DFT results

Q: What does DFT (PBE) give for MnP-type palladium monogermanide(010) (5.4 Å thick)?
A: The density of states within about 0.4 eV of the Fermi level is 0.447 states/eV per atom.

Q: What does DFT (PBE) give for BaPb in #63?
A: The volume is 42.4 Å³ per atom.

Task: estimate the DFT-LDA result for the (001) surface of orthorhombic TiNiSi in Pnma (10.5 Å film) (remark: doubtful: it includes the strain energy of another functional's geometry).
Answer: surface energy 3.04 J/m²

Q: What does rev-vdW-DF2 give for a 2D form of ordered SnS1.5Se0.5 in #6 (2 layers thick) (remark: doubtful)?
A: The electron affinity is 5.89 eV.

Task: estimate the DFT (PBEsol) result for Ba replacing Cs in cubic cesium zirconium iodide (25% Ba-doped).
Answer: change in volume per atom -0.933 %

Task: estimate the DFT (PBE) result for tantalum carbide(10-10) in #186 (14.7 Å thick).
Answer: density of states within about 0.2 eV of the Fermi level 0.357 states/eV per atom

Task: estimate the DFT (r2SCAN) result for the (110) surface of fluorite-type PtAl2 in Fm-3m (8.3 Å film).
Answer: surface energy 1.48 J/m²

Task: estimate the DFT (r2SCAN) result for AlInPAs in Cm.
Answer: theoretical band gap 1.75 eV

Q: What does optB86b-vdW give for a neutral missing Ti atom in ordered Zr0.5Ti0.5S2 in #164 (periodic cell with 24 atoms) (remark: doubtful: the moment doesn't fit the electron count, so bands are partly filled on this k-mesh)?
A: The net spin moment of the cell is 0.994 μB and the largest spin moment on one atom is 0.108 μB.

Task: estimate the DFT (PBEsol) result for a 2D form of CdMg3O8Sn4 (remark: doubtful).
Answer: electron affinity 3.49 eV

Q: What does DFT (PBE) give for the (110) surface of zinc-blende AlAs in F-43m (6.1 Å film)?
A: The electron affinity is 5.02 eV.
As measured, AlAs (F-43m) has an electron affinity of 3.5 eV (approximate value).

Q: What does WC give for AlIn2Sb3 in #119?
A: The theoretical band gap is 0.22 eV.

Task: estimate the WC result for AlInO3(11-20) in #160 (9.7 Å thick) (remark: doubtful: it includes the strain energy of another functional's geometry).
Answer: surface energy 1.49 J/m²

Q: What does DFT (r2SCAN) give for the (0001) surface of Ir3Pt in P63/mmc (6.7 Å film)?
A: The density of states within about 0.2 eV of the Fermi level is 1.536 states/eV per atom.

Task: estimate the DFT (PBEsol) result for As substituting for Sb (site 4 of 8) in In3Al5Sb8 in Pm (1 in 16).
Answer: theoretical widest gap near the Fermi level 0.221 eV and theoretical gap between filled and empty levels 0.221 eV

Task: estimate the DFT (r2SCAN) result for the (11-20) surface of TaNbC in P3m1 (4.7 Å film).
Answer: density of states within about 0.2 eV of the Fermi level 0.776 states/eV per atom

Q: What does DFT (PBEsol) give for Hf2TiVO8 in P-1?
A: The volume is 11.2 Å³ per atom.

Task: estimate the DFT (PBEsol) result for trigonal potassium hexafluorogermanate(10-10) (4.9 Å thick).
Answer: ionization energy 7.10 eV

Task: estimate the revPBE result for Cl4MnNa2(010) in #55 (11.7 Å thick) (remark: doubtful: it includes the strain energy of another functional's geometry).
Answer: surface energy 0.20 J/m²

Q: What does DFT (r2SCAN) give for Cd replacing Al in AlAs3Ga3Sb in #38 (1/4 substitution)?
A: The lattice constant a is 4.064 Å, the lattice constant b is 8.237 Å, the lattice constant c is 11.71 Å, the mean distance from the doped site to its 4 nearest neighbours is 2.632 Å and the change in volume per atom is 1.033 %.

Q: What does DFT (PBE) give for a neutral missing Ta atom in ReTa in #65 (Re-rich case, periodic cell with 32 atoms) (remark: doubtful: it includes the strain energy of another functional's geometry)?
A: The formation energy is 2.48 eV.

Q: What does PW91 give for the (001) surface of rock-salt ScN in Fm-3m (11.3 Å film)?
A: The ionization energy is 3.31 eV.

Q: What does DFT-LDA give for PdPtSi2(010) in #11 (3.6 Å thick)?
A: The work function is 5.10 eV.

Task: estimate the PBE+D3(BJ) result for a 2D form of tetragonal BiLaOS2 (2 layers thick).
Answer: mean distance to the nearest neighbour 2.517 Å, height between the outermost atoms 24.86 Å and mean spacing of the layers 13.93 Å

Task: estimate the DFT (PBE) result for Mg2Zn3O5 in R3m.
Answer: shear modulus (Hill average) 43.30 GPa, Young's modulus (Hill average) 116.2 GPa, elastic constant C11 201.1 GPa and elastic constant C12 92.79 GPa

Task: estimate the MACE-MPA-0 (machine-learned potential) result for Si5Sn(11-20) in #156 (6.0-Å-thick slab passivated with hydrogen).
Answer: surface energy relative to the bulk and H2 molecules 0.046 J/m²

Q: What does DFT (PBE) give for a sheet of Bi3Se4 in R-3m (1 layer)?
A: The density of states within about 0.2 eV of the Fermi level is 0.334 states/eV per atom.

Q: What does DFT (PBEsol) give for AsLi2O12SbSr6 in #148?
A: The electron effective mass is 0.43 electron masses.

Q: What does DFT (r2SCAN) give for thortveitite-type In2Ge2O7 in C2/m?
A: The theoretical smallest direct gap is 2.747 eV.
Experiment gives it a band gap of 4.43 eV.

Task: estimate the DFT (PBEsol) result for a neutral Si interstitial in SiC in P3m1 (40-atom cell) (remark: doubtful).
Answer: net spin moment of the cell 0.211 μB and largest spin moment on one atom 0.002 μB

Q: What does DFT-LDA give for a 2D form of boron nitride?
A: The ionization energy is 6.08 eV.

Q: What does DFT (PBEsol) give for Al5Mo(10-10) in #182 (8.5 Å thick)?
A: The surface energy is 2.13 J/m².